Relaxed structures from a DFT study of WF6 adsorbed on GaN(10-10), with one F on each top Ga and one H on each top N

They can include metastable forms and reference structures, such as a clean host or a free molecule. Learned potentials proposed many of the starting structures, and made any amorphous part.

A slab (F18Ga48H12N48W), relaxed in r2SCAN+rVV10 with the first 60 atoms held:
127
Lattice="10.8451 0 0 -4.9375 9.0948 0 0 0 33" pbc="T T F"
F 1.775 0.061 5
F 4.566 1.577 5.001
F 7.358 3.093 5.001
F -0.695 4.609 5
F 2.098 6.124 5
F 4.889 7.641 5
H 8.356 1.256 5.646
H 0.303 2.772 5.646
H 3.095 4.287 5.646
H 5.887 5.803 5.646
H -2.166 7.319 5.646
H 0.626 8.835 5.646
Ga 1.409 0.735 6.594
N 8.537 0.923 6.599
Ga 4.201 2.25 6.594
N 0.484 2.439 6.599
Ga 6.993 3.766 6.594
N 3.276 3.954 6.599
Ga -1.06 5.282 6.594
N 6.068 5.47 6.599
Ga 1.732 6.798 6.594
N -1.985 6.986 6.599
Ga 4.524 8.314 6.594
N 0.807 8.502 6.599
Ga 6.811 0.772 7.478
N 3.098 0.953 7.52
Ga -1.242 2.288 7.478
N 5.89 2.469 7.52
Ga 1.55 3.803 7.478
N -2.163 3.984 7.52
Ga 4.343 5.319 7.478
N 0.629 5.5 7.52
Ga -3.711 6.835 7.478
N 3.421 7.016 7.52
Ga -0.918 8.351 7.478
N -4.632 8.532 7.52
Ga 0 0 9.345
N 7.122 0.199 9.311
Ga 2.792 1.516 9.345
N -0.931 1.714 9.311
Ga 5.585 3.031 9.345
N 1.862 3.23 9.311
Ga -2.469 4.547 9.345
N 4.654 4.746 9.312
Ga 0.324 6.063 9.345
N -3.399 6.262 9.311
Ga 3.116 7.579 9.345
N -0.607 7.777 9.311
Ga 5.423 0 10.237
Ga 8.214 1.516 10.238
Ga 0.162 3.032 10.237
Ga 2.954 4.548 10.237
Ga 5.746 6.063 10.238
Ga -2.307 7.579 10.237
N 1.7 0.198 10.264
N 4.492 1.714 10.264
N 7.284 3.23 10.265
N -0.769 4.745 10.264
N 2.023 6.261 10.264
N 4.816 7.777 10.264
Ga 1.396 0.758 12.095
N 8.518 0.955 12.069
Ga 4.189 2.276 12.095
N 0.466 2.471 12.069
Ga 6.979 3.79 12.098
N 3.258 3.988 12.069
Ga -1.074 5.306 12.096
N 6.05 5.502 12.069
Ga 1.718 6.821 12.095
N -2.003 7.018 12.069
Ga 4.51 8.337 12.095
N 0.79 8.535 12.069
Ga 6.817 0.759 12.989
N 3.098 0.957 13.017
Ga -1.235 2.274 12.986
N 5.888 2.472 13.024
Ga 1.557 3.791 12.985
N -2.165 3.987 13.023
Ga 4.349 5.306 12.989
N 0.626 5.503 13.021
Ga 7.141 6.821 12.987
N 3.417 7.018 13.02
Ga -0.911 8.338 12.986
N 6.211 8.534 13.018
N 7.122 0.196 14.814
Ga 2.786 1.533 14.846
N 9.915 1.71 14.81
N 1.864 3.228 14.809
N 4.656 4.743 14.814
N 7.447 6.257 14.811
N -0.605 7.773 14.81
Ga 10.835 0.012 14.85
Ga 5.576 3.046 14.857
Ga 8.368 4.561 14.855
Ga 0.314 6.077 14.853
Ga 3.104 7.593 14.851
N 1.719 0.169 15.709
Ga 8.227 1.492 15.739
N 4.508 1.682 15.733
Ga 0.175 3.006 15.731
N 7.302 3.196 15.733
Ga 2.966 4.526 15.736
N -0.751 4.71 15.733
Ga 5.758 6.045 15.74
N 2.039 6.229 15.731
Ga -2.299 7.562 15.727
N 4.827 7.742 15.719
Ga 0.493 9.073 15.738
H 1.548 0.493 16.665
H 4.32 2.009 16.687
H 7.121 3.53 16.686
H -0.93 5.041 16.687
H 1.86 6.562 16.684
H 4.668 8.072 16.677
F 8.597 0.835 17.34
F 0.543 2.33 17.326
F 3.321 3.86 17.335
F 6.124 5.364 17.333
F -1.938 6.9 17.33
F 0.857 8.401 17.334
F 6.237 8.271 18.261
F 2.457 0.441 18.793
F 0.199 1.241 19.885
F -2.87 7.191 19.935
W -3.788 8.772 19.856
F 5.694 7.977 20.789
F 2.026 0.224 21.367

A slab (F18Ga48H12N48W), relaxed in r2SCAN+rVV10 with the first 60 atoms held:
127
Lattice="10.8451 0 0 -4.9375 9.0948 0 0 0 33" pbc="T T F"
F 1.775 0.061 5
F 4.566 1.577 5.001
F 7.358 3.093 5.001
F -0.695 4.609 5
F 2.098 6.124 5
F 4.889 7.641 5
H 8.356 1.256 5.646
H 0.303 2.772 5.646
H 3.095 4.287 5.646
H 5.887 5.803 5.646
H -2.166 7.319 5.646
H 0.626 8.835 5.646
Ga 1.409 0.735 6.594
N 8.537 0.923 6.599
Ga 4.201 2.25 6.594
N 0.484 2.439 6.599
Ga 6.993 3.766 6.594
N 3.276 3.954 6.599
Ga -1.06 5.282 6.594
N 6.068 5.47 6.599
Ga 1.732 6.798 6.594
N -1.985 6.986 6.599
Ga 4.524 8.314 6.594
N 0.807 8.502 6.599
Ga 6.811 0.772 7.478
N 3.098 0.953 7.52
Ga -1.242 2.288 7.478
N 5.89 2.469 7.52
Ga 1.55 3.803 7.478
N -2.163 3.984 7.52
Ga 4.343 5.319 7.478
N 0.629 5.5 7.52
Ga -3.711 6.835 7.478
N 3.421 7.016 7.52
Ga -0.918 8.351 7.478
N -4.632 8.532 7.52
Ga 0 0 9.345
N 7.122 0.199 9.311
Ga 2.792 1.516 9.345
N -0.931 1.714 9.311
Ga 5.585 3.031 9.345
N 1.862 3.23 9.311
Ga -2.469 4.547 9.345
N 4.654 4.746 9.312
Ga 0.324 6.063 9.345
N -3.399 6.262 9.311
Ga 3.116 7.579 9.345
N -0.607 7.777 9.311
Ga 5.423 0 10.237
Ga 8.214 1.516 10.238
Ga 0.162 3.032 10.237
Ga 2.954 4.548 10.237
Ga 5.746 6.063 10.238
Ga -2.307 7.579 10.237
N 1.7 0.198 10.264
N 4.492 1.714 10.264
N 7.284 3.23 10.265
N -0.769 4.745 10.264
N 2.023 6.261 10.264
N 4.816 7.777 10.264
Ga 1.396 0.758 12.095
N 8.518 0.955 12.069
Ga 4.19 2.276 12.095
N 0.466 2.471 12.068
Ga 6.98 3.79 12.097
N 3.259 3.988 12.069
Ga -1.073 5.306 12.096
N 6.05 5.502 12.069
Ga 1.719 6.822 12.096
N -2.003 7.018 12.069
Ga 4.511 8.337 12.095
N 0.791 8.535 12.068
Ga 6.818 0.759 12.989
N 3.099 0.957 13.016
Ga -1.235 2.274 12.986
N 5.888 2.472 13.024
Ga 1.558 3.791 12.985
N -2.164 3.987 13.022
Ga 4.35 5.306 12.989
N 0.627 5.503 13.021
Ga -3.704 6.821 12.986
N 3.418 7.019 13.02
Ga -0.91 8.338 12.985
N -4.634 8.534 13.017
Ga 10.836 0.012 14.85
N 7.123 0.196 14.814
Ga 2.788 1.533 14.846
N -0.929 1.71 14.81
N 1.865 3.228 14.808
N 4.658 4.744 14.814
N -3.397 6.257 14.811
N -0.603 7.773 14.809
Ga 5.577 3.047 14.857
Ga -2.476 4.561 14.854
Ga 0.316 6.077 14.853
Ga 3.106 7.594 14.852
N 1.721 0.169 15.707
Ga 8.229 1.492 15.738
N 4.509 1.682 15.733
Ga 0.177 3.006 15.731
N 7.304 3.196 15.733
Ga 2.967 4.526 15.735
N -0.749 4.71 15.732
Ga 5.76 6.045 15.74
N 2.04 6.229 15.731
Ga -2.297 7.562 15.726
N 4.829 7.743 15.722
Ga 0.495 9.073 15.738
H 1.55 0.494 16.663
H 4.321 2.007 16.687
H 7.123 3.53 16.686
H -0.928 5.041 16.686
H 1.86 6.562 16.684
H 4.67 8.074 16.679
F 8.599 0.835 17.339
F 0.546 2.329 17.325
F 3.322 3.861 17.335
F 6.127 5.364 17.333
F -1.934 6.898 17.327
F 0.858 8.402 17.334
F 6.277 8.276 18.275
F 2.506 0.449 18.767
F 0.265 1.257 19.889
F -2.807 7.206 19.934
W -3.724 8.787 19.854
F 5.772 8 20.814
F 2.115 0.25 21.347

A slab (F18Ga48H12N48W), relaxed in r2SCAN+rVV10 with the first 60 atoms held:
127
Lattice="10.8451 0 0 -4.9375 9.0948 0 0 0 33" pbc="T T F"
F 1.775 0.061 5
F 4.566 1.577 5.001
F 7.358 3.093 5.001
F -0.695 4.609 5
F 2.098 6.124 5
F 4.889 7.641 5
H 8.356 1.256 5.646
H 0.303 2.772 5.646
H 3.095 4.287 5.646
H 5.887 5.803 5.646
H -2.166 7.319 5.646
H 0.626 8.835 5.646
Ga 1.409 0.735 6.594
N 8.537 0.923 6.599
Ga 4.201 2.25 6.594
N 0.484 2.439 6.599
Ga 6.993 3.766 6.594
N 3.276 3.954 6.599
Ga -1.06 5.282 6.594
N 6.068 5.47 6.599
Ga 1.732 6.798 6.594
N -1.985 6.986 6.599
Ga 4.524 8.314 6.594
N 0.807 8.502 6.599
Ga 6.811 0.772 7.478
N 3.098 0.953 7.52
Ga -1.242 2.288 7.478
N 5.89 2.469 7.52
Ga 1.55 3.803 7.478
N -2.163 3.984 7.52
Ga 4.343 5.319 7.478
N 0.629 5.5 7.52
Ga -3.711 6.835 7.478
N 3.421 7.016 7.52
Ga -0.918 8.351 7.478
N -4.632 8.532 7.52
Ga 0 0 9.345
N 7.122 0.199 9.311
Ga 2.792 1.516 9.345
N -0.931 1.714 9.311
Ga 5.585 3.031 9.345
N 1.862 3.23 9.311
Ga -2.469 4.547 9.345
N 4.654 4.746 9.312
Ga 0.324 6.063 9.345
N -3.399 6.262 9.311
Ga 3.116 7.579 9.345
N -0.607 7.777 9.311
Ga 5.423 0 10.237
Ga 8.214 1.516 10.238
Ga 0.162 3.032 10.237
Ga 2.954 4.548 10.237
Ga 5.746 6.063 10.238
Ga -2.307 7.579 10.237
N 1.7 0.198 10.264
N 4.492 1.714 10.264
N 7.284 3.23 10.265
N -0.769 4.745 10.264
N 2.023 6.261 10.264
N 4.816 7.777 10.264
Ga 1.396 0.758 12.095
N 8.517 0.955 12.069
Ga 4.189 2.276 12.095
N 0.466 2.471 12.069
Ga 6.979 3.79 12.097
N 3.259 3.988 12.069
Ga -1.073 5.306 12.096
N 6.049 5.502 12.069
Ga 1.72 6.822 12.097
N -2.003 7.019 12.069
Ga 4.509 8.337 12.095
N 0.791 8.535 12.069
Ga 6.817 0.759 12.99
N 3.098 0.957 13.017
Ga 9.609 2.275 12.985
N 5.888 2.473 13.024
Ga 1.558 3.791 12.985
N -2.165 3.988 13.022
Ga 4.349 5.306 12.99
N 0.627 5.503 13.022
Ga 7.14 6.821 12.985
N 3.419 7.02 13.025
Ga -0.91 8.338 12.985
N 6.209 8.534 13.016
Ga 10.833 0.013 14.846
N 7.122 0.195 14.816
Ga 2.787 1.532 14.848
N 9.913 1.71 14.808
N 1.865 3.228 14.809
N 4.656 4.744 14.816
N 7.447 6.256 14.809
N -0.604 7.774 14.809
Ga 5.576 3.047 14.858
Ga -2.477 4.562 14.854
Ga 0.316 6.078 14.854
Ga 3.107 7.595 14.858
N 1.715 0.165 15.702
Ga 8.226 1.494 15.737
N 4.51 1.683 15.73
Ga 0.175 3.007 15.727
N 7.302 3.199 15.733
Ga 2.965 4.525 15.739
N -0.75 4.711 15.731
Ga 5.759 6.045 15.74
N 2.04 6.228 15.734
Ga -2.298 7.562 15.723
N 4.833 7.747 15.734
Ga 0.492 9.074 15.741
H 1.537 0.486 16.658
H 4.316 1.998 16.687
H 7.123 3.531 16.687
H -0.929 5.041 16.685
H 1.858 6.561 16.687
H 4.667 8.083 16.688
F 8.593 0.836 17.337
F 0.542 2.327 17.32
F 3.314 3.859 17.34
F 6.127 5.377 17.337
F -1.933 6.894 17.322
F 0.858 8.398 17.336
F 3.101 0.719 18.391
F -4.073 8.649 18.619
W 2.086 0.194 19.859
F 1.254 1.822 19.918
F -2 7.672 19.944
F 3.369 0.869 20.98
F -3.94 8.737 21.224

A slab (F18Ga48H12N48W), relaxed in r2SCAN+rVV10 with the first 60 atoms held:
127
Lattice="10.8451 0 0 -4.9375 9.0948 0 0 0 33" pbc="T T F"
F 1.775 0.061 5
F 4.566 1.577 5.001
F 7.358 3.093 5.001
F -0.695 4.609 5
F 2.098 6.124 5
F 4.889 7.641 5
H 8.356 1.256 5.646
H 0.303 2.772 5.646
H 3.095 4.287 5.646
H 5.887 5.803 5.646
H -2.166 7.319 5.646
H 0.626 8.835 5.646
Ga 1.409 0.735 6.594
N 8.537 0.923 6.599
Ga 4.201 2.25 6.594
N 0.484 2.439 6.599
Ga 6.993 3.766 6.594
N 3.276 3.954 6.599
Ga -1.06 5.282 6.594
N 6.068 5.47 6.599
Ga 1.732 6.798 6.594
N -1.985 6.986 6.599
Ga 4.524 8.314 6.594
N 0.807 8.502 6.599
Ga 6.811 0.772 7.478
N 3.098 0.953 7.52
Ga -1.242 2.288 7.478
N 5.89 2.469 7.52
Ga 1.55 3.803 7.478
N -2.163 3.984 7.52
Ga 4.343 5.319 7.478
N 0.629 5.5 7.52
Ga -3.711 6.835 7.478
N 3.421 7.016 7.52
Ga -0.918 8.351 7.478
N -4.632 8.532 7.52
Ga 0 0 9.345
N 7.122 0.199 9.311
Ga 2.792 1.516 9.345
N -0.931 1.714 9.311
Ga 5.585 3.031 9.345
N 1.862 3.23 9.311
Ga -2.469 4.547 9.345
N 4.654 4.746 9.312
Ga 0.324 6.063 9.345
N -3.399 6.262 9.311
Ga 3.116 7.579 9.345
N -0.607 7.777 9.311
Ga 5.423 0 10.237
Ga 8.214 1.516 10.238
Ga 0.162 3.032 10.237
Ga 2.954 4.548 10.237
Ga 5.746 6.063 10.238
Ga -2.307 7.579 10.237
N 1.7 0.198 10.264
N 4.492 1.714 10.264
N 7.284 3.23 10.265
N -0.769 4.745 10.264
N 2.023 6.261 10.264
N 4.816 7.777 10.264
Ga 1.396 0.758 12.096
N 8.517 0.955 12.068
Ga 4.191 2.276 12.095
N 0.466 2.471 12.068
Ga 6.979 3.788 12.098
N 3.26 3.989 12.068
Ga -1.073 5.306 12.096
N 6.051 5.501 12.07
Ga 1.721 6.821 12.098
N -2.003 7.019 12.071
Ga 4.508 8.336 12.095
N 0.791 8.534 12.069
Ga 6.818 0.759 12.991
N 3.101 0.956 13.015
Ga 9.609 2.274 12.984
N 5.888 2.472 13.026
Ga 1.559 3.792 12.984
N -2.165 3.989 13.022
Ga 4.35 5.306 12.991
N 0.626 5.504 13.022
Ga 7.139 6.819 12.985
N 3.419 7.02 13.025
Ga -0.907 8.338 12.984
N 6.209 8.531 13.015
Ga 10.824 0.011 14.845
N 7.12 0.193 14.812
Ga 2.794 1.539 14.845
N 9.911 1.707 14.804
N 1.87 3.229 14.804
N 4.66 4.745 14.812
N -3.393 6.257 14.818
N -0.606 7.77 14.818
Ga 5.577 3.047 14.862
Ga -2.474 4.555 14.857
Ga 0.32 6.072 14.857
Ga 3.106 7.593 14.862
N 1.71 0.178 15.685
Ga 8.226 1.491 15.738
N 4.513 1.68 15.737
Ga 0.182 2.994 15.726
N 7.305 3.194 15.733
Ga 2.969 4.525 15.738
N -0.744 4.7 15.728
Ga 5.756 6.043 15.75
N 2.042 6.224 15.733
Ga -2.312 7.59 15.681
N 4.833 7.742 15.737
Ga 0.497 9.075 15.75
H 1.549 0.475 16.653
H 4.316 1.997 16.693
H 7.122 3.529 16.686
H -0.903 4.994 16.695
H 1.861 6.561 16.685
H 4.674 8.08 16.693
F 8.591 0.817 17.328
F 0.542 2.332 17.322
F 3.337 3.852 17.328
F 6.158 5.315 17.31
F -1.898 6.821 17.309
F 0.895 8.341 17.308
F 3.164 0.024 18.139
F -3.882 7.982 18.155
W -2.384 7.739 19.287
F -2.766 5.942 19.433
F -0.668 7.08 19.423
F -3.722 7.819 20.548
F -1.712 8.917 20.531

A slab (F18Ga48H12N48W), relaxed in r2SCAN+rVV10 with the first 60 atoms held:
127
Lattice="10.8451 0 0 -4.9375 9.0948 0 0 0 33" pbc="T T F"
F 1.775 0.061 5
F 4.566 1.577 5.001
F 7.358 3.093 5.001
F -0.695 4.609 5
F 2.098 6.124 5
F 4.889 7.641 5
H 8.356 1.256 5.646
H 0.303 2.772 5.646
H 3.095 4.287 5.646
H 5.887 5.803 5.646
H -2.166 7.319 5.646
H 0.626 8.835 5.646
Ga 1.409 0.735 6.594
N 8.537 0.923 6.599
Ga 4.201 2.25 6.594
N 0.484 2.439 6.599
Ga 6.993 3.766 6.594
N 3.276 3.954 6.599
Ga -1.06 5.282 6.594
N 6.068 5.47 6.599
Ga 1.732 6.798 6.594
N -1.985 6.986 6.599
Ga 4.524 8.314 6.594
N 0.807 8.502 6.599
Ga 6.811 0.772 7.478
N 3.098 0.953 7.52
Ga -1.242 2.288 7.478
N 5.89 2.469 7.52
Ga 1.55 3.803 7.478
N -2.163 3.984 7.52
Ga 4.343 5.319 7.478
N 0.629 5.5 7.52
Ga -3.711 6.835 7.478
N 3.421 7.016 7.52
Ga -0.918 8.351 7.478
N -4.632 8.532 7.52
Ga 0 0 9.345
N 7.122 0.199 9.311
Ga 2.792 1.516 9.345
N -0.931 1.714 9.311
Ga 5.585 3.031 9.345
N 1.862 3.23 9.311
Ga -2.469 4.547 9.345
N 4.654 4.746 9.312
Ga 0.324 6.063 9.345
N -3.399 6.262 9.311
Ga 3.116 7.579 9.345
N -0.607 7.777 9.311
Ga 5.423 0 10.237
Ga 8.214 1.516 10.238
Ga 0.162 3.032 10.237
Ga 2.954 4.548 10.237
Ga 5.746 6.063 10.238
Ga -2.307 7.579 10.237
N 1.7 0.198 10.264
N 4.492 1.714 10.264
N 7.284 3.23 10.265
N -0.769 4.745 10.264
N 2.023 6.261 10.264
N 4.816 7.777 10.264
Ga 1.396 0.757 12.096
N 8.517 0.955 12.068
Ga 4.191 2.276 12.094
N 0.466 2.471 12.068
Ga 6.979 3.788 12.098
N 3.26 3.989 12.068
Ga -1.073 5.306 12.096
N 6.051 5.501 12.07
Ga 1.721 6.821 12.097
N -2.003 7.019 12.071
Ga 4.508 8.336 12.094
N 0.791 8.533 12.069
Ga 6.817 0.759 12.991
N 3.101 0.956 13.014
Ga 9.609 2.274 12.984
N 5.888 2.472 13.025
Ga 1.558 3.792 12.984
N -2.165 3.989 13.022
Ga 4.35 5.307 12.991
N 0.626 5.504 13.022
Ga 7.139 6.819 12.985
N 3.419 7.02 13.025
Ga -0.908 8.338 12.985
N 6.209 8.531 13.014
Ga 10.824 0.011 14.843
N 7.12 0.193 14.812
Ga 2.794 1.54 14.843
N 9.911 1.708 14.804
N 1.869 3.229 14.804
N 4.66 4.745 14.812
N -3.393 6.257 14.818
N -0.607 7.77 14.819
Ga 5.577 3.047 14.862
Ga 8.371 4.555 14.857
Ga 0.32 6.072 14.857
Ga 3.106 7.593 14.861
N 1.71 0.179 15.68
Ga 8.226 1.491 15.737
N 4.513 1.68 15.736
Ga 0.182 2.994 15.726
N 7.305 3.194 15.732
Ga 2.969 4.525 15.737
N -0.744 4.7 15.728
Ga 5.756 6.043 15.749
N 2.042 6.224 15.732
Ga -2.313 7.59 15.683
N 4.832 7.742 15.736
Ga 0.497 9.075 15.75
H 1.548 0.477 16.647
H 4.315 1.997 16.692
H 7.122 3.529 16.685
H -0.904 4.994 16.695
H 1.861 6.561 16.684
H 4.674 8.08 16.692
F 8.59 0.817 17.328
F 0.542 2.332 17.322
F 3.337 3.853 17.328
F 6.159 5.316 17.31
F -1.906 6.832 17.317
F 0.891 8.34 17.309
F 3.152 0.045 18.12
F -3.897 8.003 18.135
W -2.408 7.778 19.283
F -2.792 5.984 19.449
F -0.695 7.122 19.445
F -3.756 7.876 20.531
F -1.748 8.976 20.515
